Computed values

compound, space group, system, functional, remark, E_surf [J m-2]
Tl2Cu2SnSe4(110) surface, "Fmm2, No. 42", thickness t = 12.0 Å, SevenNet-0 (machine-learned potential), -, 0.1
MnAu6Ag2, C2/m, "(001) surface, 16.4 Å film", DFT (r2SCAN), -, 1.2
In2PSb(110) surface, "I-42d, No. 122", thickness t = 4.4 Å, hybrid DFT (HSE06), -, 0.4
InGa2N2As(100) surface, "Imm2, No. 44", thickness t = 3.4 Å, PET-OMat-S (machine-learned potential), -, 0.4
Sc3C(11-20) surface, "R-3m, No. 166", thickness t = 9.8 Å, DFT-PBEsol, -, 1.6
La2Rh2Au, P4/mbm, "(100) surface, 3.7 Å film", DFT (r2SCAN), -, 1.0
ZrTi3Ge2(100) surface, "I4mm, No. 107", thickness t = 5.6 Å, DFT (r2SCAN), -, 2.1
Mn2Al(101) surface, "I4/mmm, No. 139", thickness t = 10.5 Å, PET-OMat-S (machine-learned potential), -, 2.6
Mg2Si(111) surface, "Fm-3m, No. 225", thickness t = 11.0 Å, SevenNet-l3i5 (machine-learned potential), -, 0.5
GeSiC(110) surface, "I41md, No. 109", thickness t = 3.6 Å, DFT-PBEsol, -, 1.3
InGaAl2N4(010) surface, "C2/m, No. 12", thickness t = 6.0 Å, DFT (LDA), doubtful: it includes the strain energy of another functional's geometry, 2.2
PdAs2O6(11-20) surface, "P-31m, No. 162", thickness t = 9.8 Å, PET-OMat-S (machine-learned potential), -, 0.8
Sc3Ir2In3(10-10) surface, "P-62m, No. 189", thickness t = 6.4 Å, r2SCAN+D3(BJ)-ATM+SOC, doubtful: it includes the strain energy of another functional's geometry, 1.8
SrLa5In4(110) surface, "P4/mmm, No. 123", thickness t = 5.5 Å, DFT-PBEsol, -, 0.8
MgIn2Po4(101) surface, "I-42m, No. 121", thickness t = 17.1 Å, hybrid DFT (HSE06), -, 0.3
FeCr2S4, C2/m, "(001) surface, 15.3 Å film", hybrid DFT (HSE06), doubtful: it includes the strain energy of another functional's geometry, -2.6
Mg2Y3Ag(110) surface, "P4/mmm, No. 123", thickness t = 5.2 Å, DFT-PBEsol, -, 1.1
Y7Pt2Se2(010) surface, "Imm2, No. 44", thickness t = 15.1 Å, DFT (r2SCAN), -, 1.5
CsNa2Bi(110) surface, "Fm-3m, No. 225", thickness t = 11.5 Å, DFT (r2SCAN), "doubtful: the cells may differ in a second way, such as a distortion that only some of them made, so their differences needn't come from the stated change", 0.1
Pd3Au4Cu(010) surface, "C2/m, No. 12", thickness t = 6.0 Å, EAM (force field), -, 1.3
CaRhPtGa2(100) surface, "P4/nmm, No. 129", thickness t = 4.2 Å, DFT-PBEsol, -, 1.3
Sc3Te4(001) surface, "C2/m, No. 12", thickness t = 12.6 Å, hybrid DFT (HSE06), doubtful: it includes the strain energy of another functional's geometry, 0.9
Ca3Ga2Ge2, Immm, "(010) surface, 4.4 Å film", DFT (r2SCAN), -, 1.0
Hf2ZrMo3N6(10-10) surface, "P-62m, No. 189", thickness t = 4.4 Å, DFT (r2SCAN), -, 2.5
PtPd8Sn2(001) surface, "Immm, No. 71", thickness t = 17.8 Å, DFT (LDA), doubtful: it includes the strain energy of another functional's geometry, 1.8
AuHf(001) surface, "P4/nmm, No. 129", thickness t = 12.5 Å, PET-MAD-S 1.6 (machine-learned potential), -, 2.7
Sc5As4Se(110) surface, "I4/m, No. 87", thickness t = 12.1 Å, DFT-PBEsol, -, 1.3
BaHfAu2Ga2, P-6m2, "(11-20) surface, 6.7 Å film", DFT (r2SCAN), -, 1.2
PdCu3(100) surface, "I4/mmm, No. 139", thickness t = 3.7 Å, hybrid DFT (HSE06), doubtful: it includes the strain energy of another functional's geometry, 1.5
Pt7Au2(0001) surface, "P-31m, No. 162", thickness t = 20.6 Å, TM, doubtful: it includes the strain energy of another functional's geometry, 2.0
CaPdCuZn(11-20) surface, "R3m, No. 160", thickness t = 6.4 Å, vdW-DF-C09, doubtful: it includes the strain energy of another functional's geometry, 1.4
SrCaAg(110) surface, "C2/m, No. 12", thickness t = 8.1 Å, DFT-PBEsol, -, 0.6